| Crystal | System | Theory | Remark | Result |
|---|---|---|---|---|
| Si2Cl6 on Si-terminated NbSi2(10-12) with 5.2 I atoms per nm² preadsorbed | 1.53 nm² cell | optB88-vdW//rev-vdW-DF2 | the same calculation in rev-vdW-DF2 missed its lab check on clean surfaces | adsorption energy (negative if bound) -0.78 eV; change in adsorption energy from the clean surface (positive if weaker) -0.11 eV |
| CH3NCH2 adsorbate on the Co/Si-terminated CoSi(100) slab with a pre-existing Si adlayer of 12.8 atoms nm⁻² | 1.17 nm² cell | RPBE//rev-vdW-DF2 | the same calculation in rev-vdW-DF2 missed its lab check on clean surfaces | adsorption energy (negative if bound) -1.07 eV; change in adsorption energy from the clean surface (positive if weaker) -0.17 eV |
| CH3NH2* on Si-terminated Mo5Si3(110) | - | rev-vdW-DF2 | this method missed its lab check | adsorption energy (negative if bound) -1.09 eV; formation energy (against CH4(g), NH3(g) and H2(g)) -0.05 eV |
| NiCp(NO) adsorbed on Ni/Si-terminated NiSi(111) precovered with 4.3 I per nm² | 1.16 nm² cell | RPBE//rev-vdW-DF2 | the same calculation in rev-vdW-DF2 missed its lab check on clean surfaces; the layer rearranges into a higher form than its reference, and a lower one may exist | adsorption energy (negative if bound) 0.03 eV; change in adsorption energy from the clean surface (positive if weaker) 1.36 eV |
| CH3OH on Mo(110) in the presence of preadsorbed EtCp (2.3 ligands/nm²) | 1.75 nm² cell | RPBE//rev-vdW-DF2 | the same calculation in rev-vdW-DF2 missed its lab check on clean surfaces | adsorption energy (negative if bound) 0.13 eV |
| Al(N(CH3)2)3 adsorbed on Al/Sc-terminated Al3Sc(111) precovered with 7.9 Br per nm² | 2.03 nm² cell | RPBE//rev-vdW-DF2 | the same calculation in rev-vdW-DF2 missed its lab check on clean surfaces | adsorption energy (negative if bound) 0.44 eV |
| Zn(C2H5)2 on the Ir(111) surface at a hexafluoroacetylacetonate precoverage of 1.9 nm⁻² | 1.61 nm² cell, hfac: hexafluoroacetylacetonate | optB88-vdW//rev-vdW-DF2 | the same calculation in rev-vdW-DF2 missed its lab check on clean surfaces | adsorption energy (negative if bound) -1.90 eV |
| WBr5 on Si-terminated tetragonal WSi2(112) in the presence of preadsorbed iodine (5.6 × 10¹⁴ atoms/cm²) | 1.24 nm² cell | optB88-vdW//rev-vdW-DF2 | the same calculation in rev-vdW-DF2 missed its lab check on clean surfaces; the surface itself rearranges; the layer has a lower arrangement that the search missed; may include a further rebuilding of the surface | adsorption energy (negative if bound) -0.79 eV |
| AlMe2(OiPr) adsorbed on Si(111), with one Cl on each top Si atom | coverage 0.87 per nm², intact | ωB97M-V//r²SCAN+rVV10 | not checked against measurements; counts from the monomer, though the vapour can be largely dimers; at best metastable, as a reacted form is lower in r2SCAN+rVV10 | adsorption energy (negative if bound) -0.55 eV |
| Si(OEt)4 adsorbed on bare wurtzite ZnO(10-10) | coverage 0.54 per nm², intact | HSE06-D3//r²SCAN+rVV10 | not checked against measurements | adsorption energy (negative if bound) -2.90 eV |
| acetylacetone (enol) adsorbed on diamond(111), with one H on each top C atom | coverage 1.14 per nm², intact | RPBE-D3//r²SCAN+rVV10 | not checked against measurements | adsorption energy (negative if bound) -0.46 eV |
| N2H4 on the hydroxylated (111) surface of cubic bixbyite In2O3, 3.4 bridging OH nm⁻² | coverage 0.56 per nm², intact | ωB97M-V//r²SCAN+rVV10 | not checked against measurements | adsorption energy (negative if bound) -1.38 eV |
| MoF6 adsorbed on bare GaAs(110) | coverage 0.74 per nm², intact | r²SCAN+rVV10 | this method missed its lab check | adsorption energy (negative if bound) -0.89 eV |
| BH3 adsorbed on B-precovered Rh(211) with 10.3 B atoms per nm² | 1.07 nm² cell | RPBE//rev-vdW-DF2 | the same calculation in rev-vdW-DF2 missed its lab check on clean surfaces | adsorption energy (negative if bound) -1.95 eV; change in adsorption energy from the clean surface (positive if weaker) 0.20 eV |
| MoO2Cl2 adsorbed on Si-terminated tetragonal MoSi2(112) precovered with 4.0 N(CH3)2 per nm² | 1.24 nm² cell | optB88-vdW//rev-vdW-DF2 | the same calculation in rev-vdW-DF2 missed its lab check on clean surfaces; the surface itself rearranges; it may split as it lands | adsorption energy (negative if bound) -2.81 eV |
| atomic Cl adsorbed on Ru/Si-terminated CsCl-type RuSi(110) precovered with 14.4 F per nm² | 0.97 nm² cell | r²SCAN+rVV10//rev-vdW-DF2 | the same calculation in rev-vdW-DF2 missed its lab check on clean surfaces; the surface itself rearranges; the layer rearranges into a lower form than its reference; an adsorbed state may be short-lived; the layer has a lower arrangement that the search missed; the search may have missed a lower arrangement of the layer; may include a further rebuilding of the surface; the layer is metastable | adsorption energy (negative if bound) -2.12 eV |